First-principles data

Formula; Case; Functional; Remark; Result
OH-terminated α-cristobalite SiO₂(101) with 4.9 OH nm⁻² as single silanols; "reaction O-In(NMe2)2* + NH3 → O-In(NH2)(NMe2)* + HNMe2 (co-reactant's ligand exchange; following O-H* + In(NMe2)3 → O-In(NMe2)2* + HNMe2; the grafted In is bonded to one O and one OH of the surface), simulation box cross-sectional area: 1.63 nm2"; rev-vdW-DF2//r²SCAN+rVV10; "not checked against measurements; the starting surface has a lower form"; "initial-state adsorption energy ΔE_ads (negative if energetically favourable) -0.76 eV; E(separated products) − E(separated reactants) 0.67 eV; reaction energy ΔE at the best site sampled, with reactants and products at infinite separation 0.01 eV; reaction energy ΔE from non-interacting reactants to adsorbed products, desorption not included -0.53 eV; volatile by-product desorption energy 1.19 eV"
otherwise clean GaN(10-10); "reaction H2O(g) + Cl* → OH* + HCl(g) (exchange with a surface group; the molecule's H atom bonds to the surface group's Cl atom, and the rest of the molecule stays on the surface) at a surface Ga atom, a neighbouring N bears H, 1.32 nm² cell"; rev-vdW-DF2//r²SCAN+rVV10; not checked against measurements; "binding energy before reaction (negative if bound) -1.56 eV; energy of reaction between isolated reactants and isolated products 0.95 eV"
(100) germanium with a 2×1 dimer reconstruction and every dimer atom singly Br-terminated; etch step (*Ge)2(*GeBr)GeBr + HF(g) → (*Ge)2(*GeBr)GeF + HBr(g) (HF replacing Br), simulation box with 1.28 nm² in-plane area; r²SCAN+rVV10; not checked against measurements; "binding energy of the reactant to the surface (negative if bound) -0.30 eV; E(separated products) − E(separated reactants) 0.51 eV; adsorbed product complex energy with respect to the isolated reactants 0.29 eV; desorption energy E_des of the volatile product 0.23 eV"
Si(100)-(2×1), with one H on each dimer atom; reaction Si-H* + BEt3 → Si-BEt2* + C2H6 (ligand exchange on a hydrogen-ended surface), 1.18 nm² cell; r²SCAN+rVV10; not checked against measurements; "initial-state adsorption energy ΔE_ads (negative if energetically favourable) -0.47 eV; E(separated products) − E(separated reactants) -0.29 eV; reaction energy ΔE at the best site sampled, with reactants and products at infinite separation -0.35 eV; reaction energy ΔE from non-interacting reactants to adsorbed products, desorption not included -0.48 eV; volatile by-product desorption energy 0.19 eV"
β-Si₃N₄(0001) surface with 6.0 NH₂ groups and 6.0 NH groups per nm²; etch step (*N)2(*NH)Si(OCH3) + HF(g) → (*N)2SiF(OCH3)···*NH2 (HF adding across the Si-N back bond (to *NH)), simulation box with 1.50 nm² in-plane area; RPBE//r²SCAN+rVV10; not checked against measurements; binding energy of the reactant to the surface (negative if bound) -0.54 eV
pristine monoclinic WO₃(001); etch step CHF3(g) → CHF2 (on 1 O) + F (on 1 W) (CHF3 breaking its C-F bond), periodic surface cell, 1.08 nm² in area; HSE06-D3(BJ)//r²SCAN+rVV10; not checked against measurements; "initial-state adsorption energy E_ads (negative values indicate binding) -0.38 eV; reaction energy ΔE_r from the isolated reactants to the product -0.06 eV; energy of reaction ΔE_r for the same dissociation to the most energetically favorable product found (referenced to separated reactants, bonding not necessarily as written) -0.16 eV"
GaP (001) 2x2 with H surface termination; "reaction Si2H6(g) + H* → SiH3* + SiH4(g) (exchange with a surface group; the molecule's Si atom bonds to the surface group's H atom, and the rest of the molecule stays on the surface) at a surface P atom, one H on every surface dimer, 1.18 nm² simulation cell"; rev-vdW-DF2//r²SCAN+rVV10; not checked against measurements; "initial-state adsorption energy ΔE_ads (negative if energetically favourable) -0.46 eV; E(separated products) − E(separated reactants) 0.19 eV; reaction energy ΔE from non-interacting reactants to adsorbed products, desorption not included -0.02 eV; volatile by-product desorption energy 0.20 eV"
clean InN(10-10); "reaction CBr4(g) → CBr3* + Br* (dissociative adsorption; CBr3 goes to the In atom and Br to the N atom) at two bonded surface atoms (bare In and bare N), 1.61 nm² cell"; HSE06-D3(BJ)//r²SCAN+rVV10; not checked against measurements; "binding energy before reaction (negative if bound) -1.35 eV; overall reaction energy, from the separated reactants to the product -2.24 eV"
Si0.5Ge0.5(100)-(2×1), with one Cl on each dimer atom; "etch step H(g) → H (on the site's neighbour Si), with none of the surface's bonds parted (the first reaction of H• near the Si-Si back bond of (*Si)2SiCl2; once the site has reacted with 1 Cl2), near the site: one Si that starts bonded to Si at 2.33, Si at 2.35, Si at 2.35 and Ge at 2.41 Å, 1.22 nm² cell"; r²SCAN+rVV10; "not checked against measurements; includes the strain of a crowded layer; one random arrangement of the alloy"; "binding energy of the reactant to the surface (negative if bound) -0.07 eV; energy of the product state with respect to the non-interacting reactants -0.83 eV"
otherwise H-covered diamond(001)-2×1; reaction H(g) + SiH2Cl* → SiH2* + HCl(g) (abstraction by a radical) at a surface C atom, a neighbouring C bears H, 1.01 nm² cell; ωB97M-V//r²SCAN+rVV10; not checked against measurements; "binding energy before reaction (negative if bound) 0.04 eV; energy of reaction between isolated reactants and isolated products 0.42 eV; product-complex energy relative to the separated reactants (products adsorbed, not yet desorbed) 0.25 eV; energy of desorption of the gaseous product 0.17 eV"
otherwise hydrogen-covered (11-20) face of 4H-SiC; "reaction SiCl3CH3(g) → SiCl2CH3* + Cl* (dissociative adsorption; SiCl2CH3 goes to the C atom and Cl to the Si atom) at two bonded surface atoms (bare Si and bare C), simulation box cross-sectional area: 1.07 nm2"; rev-vdW-DF2//r²SCAN+rVV10; not checked against measurements; "initial-state adsorption energy ΔE_ads (negative if energetically favourable) -0.66 eV; ΔE from reactants at infinite separation to product -1.40 eV"
clean (110) surface of AlAs; "reaction SbH3(g) → SbH2* + H* (dissociative adsorption; SbH2 goes to the Al atom and H to the As atom) at two bonded surface atoms (bare Al and bare As), simulation box cross-sectional area: 1.36 nm2"; rev-vdW-DF2//r²SCAN+rVV10; not checked against measurements; "initial-state adsorption energy ΔE_ads (negative if energetically favourable) -0.68 eV; ΔE from reactants at infinite separation to product -0.35 eV; reaction energy from the separated reactants to the product, at the best site found -1.10 eV"
hydroxylated monoclinic HfO₂(-111) surface with terminal and bridging OH densities of 2.3 and 2.3 nm⁻², respectively; "reaction O-Hf(OtBu)3* + H2O → O-Hf(OH)(OtBu)2* + tBuOH (co-reactant's ligand exchange; following O-H* + Hf(OtBu)4 → O-Hf(OtBu)3* + tBuOH; the grafted Hf is bonded to two O of the surface), slab model with a 1.31 nm² lateral cell"; HSE06-D3(BJ)//r²SCAN+rVV10; not checked against measurements; "binding energy before reaction (negative if bound) -1.27 eV; energy of reaction between isolated reactants and isolated products -0.15 eV; product-complex energy relative to the separated reactants (products adsorbed, not yet desorbed) -1.43 eV; energy of desorption of the gaseous product 1.29 eV"
bare InAs(110) surface; reaction ZnEt2 → ZnEt* + Et* (dissociative adsorption), slab model with a 1.57 nm² lateral cell; HSE06-D3(BJ)//r²SCAN+rVV10; not checked against measurements; "binding energy before reaction (negative if bound) -1.13 eV; overall reaction energy, from the separated reactants to the product -1.43 eV; reaction energy at the most stable site found, from separated reactants to product -1.53 eV"
bare α-Al2O3(0001); reaction Ti(OiPr)4 → Ti(OiPr)3* + OiPr* (dissociative adsorption), simulation box cross-sectional area: 1.37 nm2; rev-vdW-DF2//r²SCAN+rVV10; not checked against measurements; "initial-state adsorption energy ΔE_ads (negative if energetically favourable) -5.08 eV; ΔE from reactants at infinite separation to product -5.31 eV; reaction energy from the separated reactants to the product, at the best site found -5.42 eV"